Computed values

[PBEsol on r²SCAN geometries] N₂OSi₂, primary O recoil, sinoite structure, axes c < b < a, bonded to 2 Si, 200-atom cell at 0 K, kicked along [0.34 -0.12 -1], 70° from pointing at a bonded neighbour, on a line that passes 0.9 Å from the N atom 3.4 Å ahead, one trajectory after a recoil of 10.9 eV (remark: not checked against measurements): trajectory maximum of E_pot − E_pot(perfect crystal) = 8.60 eV
[HSE06-D3(BJ)//r²SCAN+rVV10] amorphous SiO₂ slab with an areal density of 4.1 OH per nm², etch step (*O)SiF3 + HF(g) → *OH + SiF4(g) (HF breaking the last Si-O back bond, with a neighbouring group of the surface as the proton's relay; once the site has reacted with 1 HF), at a site where one Si atom starts bonded to F at 1.56, F at 1.57, F at 1.57, O at 1.59 Å, 1.45 nm² cell (remark: not checked against measurements; one patch of a glass that a learned potential made; one site of one small amorphous model; the surface is metastable, as it has a lower form): adsorption energy before reaction (negative if bound) = -0.72 eV, reaction energy ΔE = E(separated products) − E(separated reactants) = 0.09 eV, overall reaction energy at the most favorable site found, separated reactants to separated products = -0.12 eV, reaction energy from the separated reactants to the adsorbed products, before desorption = -0.26 eV
[optB88-vdW//rev-vdW-DF2] reaction Ru(dmpd)2* → Ru(dmpd)* + dmpd* on Ru(10-15), dmpd: 2,4-dimethylpentadienyl (remark: this method puts whole depositions too far uphill): ΔE_rxn (species adsorbed separately) = -2.47 eV
[DFT (r2SCAN)] a-InGaZnO₄, 11 O atoms (those within 4 Å of the defect) at an O vacancy (charge 0; the missing O was bonded to 1 In and 3 Zn; nearest metals In at 1.5 Å, Zn at 2.0 Å, Zn at 2.1 Å, Zn at 2.2 Å and Ga at 3.9 Å) (remark: not checked against measurements; a learned potential made the glass): average initial-state O 1s BE shift vs. the same atoms in the defect-free cell = 0.18 eV
[r²SCAN+rVV10] rock salt GaN with Mg on 25% of the cation sites and Hf on 25% of the cation sites, stress-free, one quasi-random Ga24Mg12Hf12N48 cell: effective coordination number (ECN) of N = 5.8, average bond length of N = 2.165 angstrom
[r²SCAN+rVV10] CaF2(111), reaction Ca* + F* + CH4(g) → Ca(CH3)* + HF(g) at a top Ca atom (originally bonded to 7 F), 1.52 nm² cell (remark: not checked against measurements): reaction energy for uptake of the ligand = 3.21 eV
[HISS] monoclinic O₂Zr (#14), Os_Zr center, net spin 2 μB at charge 0 and 1 μB at charge -1: generalised configuration coordinate offset ΔQ between the 0 and -1 charge states = 1.47 amu^½ Å, maximum displacement of any atom between the q = 0 and q = -1 geometries = 0.15 angstrom
[optB88-vdW//r²SCAN+rVV10] bare copper(110), H2 adsorbed, 1.08 nm² cell (remark: not checked against measurements): molecular adsorption energy (negative if bound) = 0.02 eV
[HSE06 on r²SCAN geometries] a-InGaZnO (In:Ga:Zn = 1:3:2), In atom (bonded to 5 O; 3.00 Å from the defect) at interstitial H (charge -1; as a hydroxyl; nearest metals Ga at 2.4 Å, Zn at 2.6 Å, In at 3.0 Å, Ga at 3.1 Å and Zn at 3.3 Å) (remark: such values missed their lab check, which had only other elements; a learned potential made the glass; metals trap two of the electrons, and in HSE06 such forms are almost never as stable as charge +1; includes a lasting rearrangement of the glass): ¹¹⁵In quadrupolar coupling constant C_Q = -363 MHz
[PW6B95-D3(BJ)//ωB97X-D3(BJ)] SiH₂Cl + CH₃Cl abstraction channel of the gas-phase SiH₂Cl₂ + CH₃ reaction (remark: the same calculation in ωB97M-V missed its lab check on activation energies): enthalpy of the doublet transition state relative to the separated reactants at 298 K = 123.0 kJ/mol
[LAK on r²SCAN geometries] a-In-Zn-O (cation ratio In:Zn = 2:1), O atom (bonded to 1 In and 3 Zn; 3.33 Å from the defect) at an O vacancy holding one H (charge +1; as H on metal; the missing O was bonded to 3 In and 1 Zn; nearest metals Zn at 2.2 Å, In at 2.2 Å, In at 2.3 Å, In at 2.3 Å and Zn at 3.4 Å) (remark: such values missed their lab check; a learned potential made the glass): electric quadrupole coupling constant C_Q of the O-17 nucleus = -1.19 MHz
[optB88-vdW//rev-vdW-DF2] surface step CH₃OH* + F* → CH₃O* + HF* on an Mo(110) slab carrying 7.1 preadsorbed F atoms per nm², 1.12 nm² cell (remark: the same calculation in rev-vdW-DF2 missed its lab check on clean surfaces' barriers; the layer rearranges into a higher form than its reference, and a lower one may exist; an adsorbed state may be short-lived): reverse barrier height, Eb,rev, from products at infinite separation on the surface = 0.43 eV
[r²SCAN on HSE06 geometries] monoclinic HfO₂ (#14), V_O–Al_Hf, charge 0, spin 1/2, on the O site with 3 Hf at a mean 2.08 Å, about C1 symmetry, nucleus: O with 1 Al at 1.91 Å and 2 Hf at 2.03 to 2.05 Å, 3.69 Å from the atom with the most spin: ¹⁷O CQ = 0.62 MHz, spin-up minus spin-down electron count in the atom's Voronoi cell = 0.040 electrons
[HSE06 (relaxed in HSE06)] interstitial O₂ molecule in a-InGaZnO of composition In:Ga:Zn = 3:1:1, at a site beside a void where it rests at charge 0 as a triplet O2 molecule, with O bonded to no metal, and O bonded to In at 2.61 Å, Fermi level at the conduction band minimum, against O2 gas (remark: a learned potential made the glass; not checked against measurements, and a related check on crystals missed; without dispersion; one site in one model): formation energy in charge state 0 = 1.25 eV, formation energy in charge state -1 = 0.84 eV, formation energy in charge state -2 = 0.95 eV
[RPBE//rev-vdW-DF2] reaction Co(EtCp)2(g) + 2/3 Si3H8(g) → CoSi2(s) + 2 cyclo[C(CHCH3)CHCHCHCH](g) + 11/3 H2(g) (remark: this method missed its lab check, putting depositions too far uphill): ΔE_rxn (electronic) = 0.12 eV, ΔG at 200 °C with each gas at 1 bar = -2.60 eV, ΔG at 300 °C with each gas at 1 bar = -3.08 eV, ΔG at 400 °C with each gas at 1 bar = -3.57 eV
[RPBE at r²SCAN's lattice] Si, Oᵢ–Cᵢ, charge +1, Cs symmetry, local vibrational mode: the 2nd highest of 4: harmonic vibrational frequency (64-site supercell, single k-point) = 779 cm-1
[scalar-relativistic ωB97M-V] two-atom system of uncharged Ge and Zr in free space, lowest electronic state found, relative to the separate atoms (remark: not checked against measurements): V(r = 1.3 Å) = 41.95 eV, V(r = 1.4 Å) = 27.07 eV, V(r = 1.5 Å) = 17.13 eV, V(r = 1.6 Å) = 10.44 eV, V(r = 1.8 Å) = 2.803 eV, V(r = 2 Å) = -0.521 eV
[DFT (LDA)] vacancy-compensated Mg-doped Pca2₁ ZrO₂, Mg on 3.12% of cation sites and vacancies on 1.56% of O sites, (111) film at -1% biaxial strain, one quasi-random Zr31MgO63 cell, uniform polarization reversal through the tetragonal structure (remark: not checked against measurements): polarisation switching barrier = 26.3 meV per formula unit, energy of the switched state referenced to the as-built state, dopants staying on the same sites = 8.5 meV per formula unit, spontaneous polarisation along c, taken as half the switched charge = 53.2 μC cm⁻²
[ωB97M-V/C-PCM//B3LYP-D4] aqueous-phase breaking of the Si-H bond of SiF₃-H by the F⁻ ion, 3 further explicit waters, etchant at 1 mol/L, associative path (remark: this method missed its lab check; the change with temperature is unreliable): log10 of the pseudo-first-order Eyring rate constant per bond in s⁻¹ at 80 °C and 1 mol/L etchant = 1.0
[scalar-relativistic ωB97M-V] two-atom system of uncharged Ne and Pt in free space, lowest electronic state found, relative to the separate atoms (remark: not checked against measurements; lacks spin-orbit coupling, which matters here): V(r = 1.5 Å) = 7.617 eV, V(r = 1.6 Å) = 4.747 eV, V(r = 1.8 Å) = 1.988 eV, V(r = 2 Å) = 0.973 eV, V(r = 2.2 Å) = 0.493 eV, V(r = 2.4 Å) = 0.223 eV
[transition-state theory on HSE06-D3(BJ)//r²SCAN+rVV10 (no better than guessing on published processes)] bare Si(100) in the p(2×2) buckled-dimer reconstruction relative to OH-terminated amorphous Al₂O₃ (7.2 groups/nm²), initial uptake of SnCl4 with no inhibitor, precursor at 10 Pa (remark: r2SCAN+rVV10 missed its lab check on sticking probabilities; first steps on ideal surfaces, not a film's selectivity; one patch of a glass that a learned potential made; the slab has a lower form; this approach missed its lab check on selectivity; uptake on bare Si may be too high): log₁₀ of the uptake rate on bare Si relative to that on Al₂O₃ (T = 250 °C) = 0.0, log₁₀ of the uptake rate on bare Si relative to that on Al₂O₃ (T = 400 °C) = 0.0, log₁₀ of the uptake rate on bare Si relative to that on Al₂O₃ (T = 550 °C) = 0.3
[ωB97M-V/SMD//B3LYP-D4 with no outer waters] [InF₄(H₂O)₂]- in aqueous media, octahedral, singlet: lowest In–F bond order (Wiberg) = 0.41, greatest Wiberg index W(In–F) = 0.42, In–O(H2O) WBI = 0.23
[HSE06 on r²SCAN geometries] Al interstitial in a-TeO₂, charge +1, Fermi level at mid-gap, mean over cells' lowest sites (remark: not checked against measurements; a learned potential made the glass): solution energy relative to a free Al atom = -8.33 eV
[LAK on r²SCAN geometries] amorphous In-Ga-Zn oxide (In:Ga:Zn = 3:2:1), Ga atom (bonded to 5 O; to 6 O without the defect; 2.83 Å from the defect) at interstitial H (charge -1; as H on metal; nearest metals Ga at 1.8 Å, In at 2.0 Å, Zn at 2.4 Å, In at 2.5 Å and Ga at 2.8 Å) (remark: such values missed their lab check; a learned potential made the glass; usually not the lowest form at this charge; includes a lasting rearrangement of the glass): ⁷¹Ga C_Q = 17.3 MHz
[r²SCAN+rVV10] lone Ca atom on a substrate-free pristine 1H-WSe₂ single layer, where it lands (remark: the spin state depends on the k-mesh): Ca magnetic moment (Hirshfeld) = 0.67 μ_B, N↑ − N↓ = 0 μ_B
[DFT (LDA)] 3-layer MoSe₂ with AbA BcB AbA stacking, sites lettered from the bottom, anions in capitals (remark: not checked against measurements): VBM energy with the top-side vacuum level set to zero = -5.174 eV, energy of the conduction band bottom with the top-side vacuum level set to zero = -4.243 eV
[rev-vdW-DF2] atomic H adsorbed on Rh(111) precovered with 9.9 Si per nm², 1.01 nm² cell: Bader net charge Q_ads = -0.62 e, adsorption-induced work function change = -0.10 eV, highest harmonic vibrational frequency of the adsorbate = 2078 cm-1
[harmonic transition-state theory on r²SCAN+rVV10//rev-vdW-DF2] SiCl₂CH₂CHCH₂(ads) → SiClCH₂CHCH₂(ads) + Cl(ads) on NiSi(111) with mixed Ni/Si termination (remark: the same calculation in rev-vdW-DF2 missed its lab check on barriers): log10 of the rate constant of the forward reaction in s⁻¹ at 200 °C = 11.9, log10 of the rate constant of the forward reaction in s⁻¹ at 300 °C = 12.1, log10 of the rate constant of the forward reaction in s⁻¹ at 400 °C = 12.3
[PBEsol + defect scattering theory] Ta (#229), Pb_Ta center: residual resistivity per atomic percent in the dilute limit = 6.60 μΩ cm per at.%
[TASK on r²SCAN geometries] ZnO (space group P63mc) doped with 2.6×10²¹ cm⁻³ Cd (6.25% of the Zn sublattice), periodic array of neutral dopants, at the undoped r2SCAN lattice, no spin-orbit coupling (remark: the same calculation in HSE06 missed its lab check): theoretical ΔEg on doping (host-like band edges) = -0.143 eV
[ωB97X-D3(BJ)] gaseous Ru(CO)3(py)⁻, doublet, anion of: tricarbonyl(pyridine)ruthenium: Hirshfeld spin population on the pyridine ligand = 0.85
[hybrid DFT (HSE06)] H interstitial in 2:1:1 (In:Ga:Zn) amorphous In-Ga-Zn oxide, 171-atom sample no. 5, Fermi level at the conduction band minimum, against ½H2 (remark: a learned potential made the glass; not checked against measurements): minimum formation energy among the sites for charge +1 = -1.43 eV, defect formation energy at the lowest-energy site (q = -1, only the hydride counted for q = -1) = 0.90 eV